## Ta2Nb3Ge [R-3m]
r²SCAN+SOC results
calculated VBM–CBM gap: 0.00 eV

## NiPd2O4 [Cmmm]
optB86b-vdW+SOC results
calculated VBM–CBM gap: 0.00 eV

## InBi [P4/nmm], +1.5% shear strain between [100] and [001]
HSE results
calculated VBM–CBM gap: 0.00 eV

## tetragonal Bi₂O₂Se (bismuth oxyselenide) [#139]
HSE results
calculated VBM–CBM gap: 1.15 eV

## cubic Al₃GaSb₄ [#215]
GW (G₀W₀@r²SCAN) results
calculated VBM–CBM gap: 1.21 eV

## tetragonal AuBaSi₃ [#107]
optB88-vdW results
calculated VBM–CBM gap: 0.00 eV

## monoclinic Cs₂SSe₃SrZn₂ [#8]
DD-r²SCANH results
calculated VBM–CBM gap: 3.62 eV

## monoclinic Ge₆HfTaTi [#3]
HSE results
calculated VBM–CBM gap: 0.00 eV

## orthorhombic AuS₂Sb [#62]
HSE06+D3(BJ) results
calculated VBM–CBM gap: 1.48 eV

## rhombohedral AlInS₃ [#161], uniaxially strained by -4.5% along [0001]
DSH results
calculated VBM–CBM gap: 2.89 eV

## wurtzite magnesium telluride
r²SCAN results
calculated VBM–CBM gap: 3.16 eV
expt.: band gap = 3.49 eV (β, wurtzite, direct)

## AuZn5 [P-62m], -1% biaxial strain in the (0001) plane
PBEsol+SOC results
calculated VBM–CBM gap: 0.00 eV